Computed values

| Formula | Symmetry | Case | Theory | Remark | Result | measured |
|---|---|---|---|---|---|---|
| BiTeBr | P6₃mc | lattice fixed to that of BiTeCl | r²SCAN+D3(BJ) | - | calculated E_g (direct) 1.275 eV | unstrained BiTeBr (P3m1): smallest direct gap 0.59 eV (absorption edge) |
| 8H-SiC | - | (0001) in-plane biaxial strain of +3%, no out-of-plane cell relaxation | DFT-PBEsol | - | ⟨d_NN⟩ 1.902 Å; shortest bond length from C to its first coordination sphere 1.900 Å; maximum first-shell bond length around carbon 1.933 Å | - |
| YHg | Pm3̄m | - | DFT-r2SCAN | - | E_form -0.6 eV atom⁻¹ | - |
| W₅Co₂MnNi₂ | P4/mmm | - | DFT-PBE | doubtful: it includes the strain energy of another functional's geometry | E_form 0.2 eV atom⁻¹ | - |
| SrCaC₂O₆ | Pmc2₁ | - | DFT-PBE | doubtful | orientationally averaged effective hole mass (harmonic average) 4.162 m_e | - |
| WMoN₂ | P3m1 | (101̄0) in-plane biaxial strain of +2%, no out-of-plane cell relaxation | revPBE | - | DOS near E_F (about ±0.2 eV) 0.737 states/eV per atom; total energy per atom referenced to zero strain 20.39 meV per atom; mean in-plane stress (negative in compression) 12.67 GPa | - |
| full-Heusler NbFe₂Al | - | (001) plane strained biaxially by +0.75% | PET-OMat-S (machine-learned potential) | - | lowest zone-center optical phonon frequency (negative if imaginary) 220.9 cm⁻¹ | - |
| Pb2SnHf3O9 | P-3m1 | - | DFT-PBEsol | - | orientationally averaged effective hole mass (harmonic average) 0.468 m_e | - |